Calculated properties

| Crystal | System | Theory | Remark | Result |
|---|---|---|---|---|
| α-quartz SiO2(10-10) with 7.6 vicinal silanols per nm² | band of the umbrella of CH3 bonded to Si (3 modes per cell) at the reacting site after the step O-H* + SiMe3(NMe2) → O-SiMe3* + HNMe2, 1.3 nm² cell | GGA-PBEsol | not checked against measurements; the product may have lower forms | IR intensity per cell with the field normal to the surface 19 km/mol |
| β-Si3N4(0001) with 6.0 NH2 and 6.0 NH per nm² | band of the Si-N stretch of NH2 bonded to Si (mixed with the motion of the slab's own bonds; rock of NH2 bonded to Si; 5 modes per cell) at the reacting site after the step N-H* + HfI4 → N-HfI3* + HI, 1.5 nm² cell | GGA-PBEsol | not checked against measurements; the product may have lower forms | IR intensity per cell with the field normal to the surface 120 km/mol |
| Si(110) covered with hydrogen except at the reacting site | band of the Si-H stretch of SiH bonded to three Si (2 modes per cell) beside the reacting site before the step SiH2Cl2(g) → SiH2Cl* + Cl* (at two bonded surface atoms (bare Si and bare Ge)), lateral cell size 1.3 nm² | rev-vdW-DF2 | not checked against measurements | IR intensity per cell with the field normal to the surface 24 km/mol |
| amorphous InGaZnO4 surface carrying 6.9 × 10¹⁴ OH/cm² | band of the Zn-O stretch of O bonded to Al and two Zn (2 modes per cell) at the reacting site after the step O-H* + O-AlCl2* → (O)2AlCl* + HCl (earlier: AlCl3 monomer binds at O-H and loses Cl as HCl), lateral cell size 1.2 nm² | GGA-PBEsol | not checked against measurements; one small patch, and a learned potential made the glass; other bonds also changed, which the equation doesn't show; the product may have lower forms; rough, from few k-points | IR intensity per cell summed over both in-plane directions 470 km/mol |
| pristine Ru(0001) | band of the Mo-O stretch of O bonded to Mo (one mode per cell) at the reacting site after the step MoO2Cl* → MoO2* + Cl* (earlier: MoO2Cl2 dissociates at its bond to Cl), lateral cell size 1.0 nm² | GGA-PBEsol | not checked against measurements; the product may have lower forms | IR intensity per cell with the field normal to the surface 74 km/mol |